DFT-PBEsol gives Nb33B6N14 (P321) a magnetic moment of 0.00 μB/atom.
r²SCAN+rVV10 predicts that PtO(NO3)2 (I-4) has a magnetic moment of 0.00 μB/atom.
DFT-r2SCAN gives Cs9(CN)2I7 (P-3) a magnetic moment of 0.00 μB/atom.
DFT-r2SCAN gives CrFeNi2 (C2/m) a magnetic moment of 1.14 μB/atom.
r²SCAN+rVV10 predicts that NdPd3H4 (Imm2) (remark: 4f moments left out) has a magnetic moment of 0.00 μB/atom.
r²SCAN+rVV10 gives ScNbF7 (Imm2) a magnetic moment of 0.00 μB/atom.
DFT-r2SCAN predicts that CuSc2TaN4 (Fmm2) has a magnetic moment of 0.00 μB/atom.
HSE06+D3 gives CBi2 (P-3m1) a magnetic moment of 0.00 μB/atom.
DFT-r2SCAN gives ThMnAl (Imma) a magnetic moment of 0.00 μB/atom.
r²SCAN+rVV10 predicts that Ge2TeS6 (P1) has a magnetic moment of 0.00 μB/atom.
r²SCAN+U+rVV10 predicts that MgCr(CO3)2 (C2) has a magnetic moment of 0.00 μB/atom.
DFT-r2SCAN predicts that Y4Co9Ni4Cu4Al3 (P6/mmm) (remark: the magnetic order is undecided) has a magnetic moment of 0.00 μB/atom.
DFT-r2SCAN predicts that CaPdO2 (C2/m) has a magnetic moment of 0.00 μB/atom.
r²SCAN+rVV10 gives Hf3S5 (P-1) a magnetic moment of 0.00 μB/atom.
DFT-r2SCAN gives Ba3Zn2O5 (C2/m) a magnetic moment of 0.00 μB/atom.
DFT-r2SCAN predicts that zinc titanium nitride (ZnTiN2) (Cc) has a magnetic moment of 0.00 μB/atom.
r²SCAN+U+rVV10 predicts that BiTiSiO5 (P1) has a magnetic moment of 0.00 μB/atom.
r²SCAN+U predicts that LiNiSiO4 (Pnma) (remark: the magnetic order is undecided) has a magnetic moment of 0.14 μB/atom.
DFT-r2SCAN gives Cs2PtHg (P-3m1) a magnetic moment of 0.00 μB/atom.
DFT-r2SCAN gives Pt8ReO4(PO4)(SO4)6 (P2) a magnetic moment of 0.00 μB/atom.
DFT-r2SCAN gives Li2CaCrC2H2 (P63/mmc) a magnetic moment of 0.00 μB/atom.
DFT-r2SCAN gives PtTi2O6 (C2/c) a magnetic moment of 0.00 μB/atom.
r²SCAN+rVV10 gives 1T-MoS2 (P-3m1) a magnetic moment of 0.00 μB/atom.
DFT-r2SCAN gives Nb7C2 (P21) a magnetic moment of 0.00 μB/atom.
r²SCAN+U+rVV10 gives CrRuSbO7 (P1) (remark: the magnetic order is undecided) a magnetic moment of 0.07 μB/atom.
DFT-r2SCAN predicts that Fe3NS2 (C2) has a magnetic moment of 0.00 μB/atom.
DFT-r2SCAN gives Sr3GaO2 (I4mm) a magnetic moment of 0.00 μB/atom.
DFT-r2SCAN predicts that tricobalt tetraselenide (Co3Se4) (P21/m) has a magnetic moment of 0.00 μB/atom.
DFT-r2SCAN gives Co4Ni5 (I4/mmm) a magnetic moment of 1.19 μB/atom.
r²SCAN+rVV10 predicts that ZnBe2Se3 (Pna21) has a magnetic moment of 0.00 μB/atom.
DFT-r2SCAN predicts that Sc2InN3 (I4/mmm) has a magnetic moment of 0.00 μB/atom.
DFT-r2SCAN gives Sr2SbF (P4/nmm) a magnetic moment of 0.00 μB/atom.